First-principles data

At the r2SCANh level, Zn₄SiGe₃O₁₂ [Cm] shows a calculated smallest direct gap of 4.330 eV.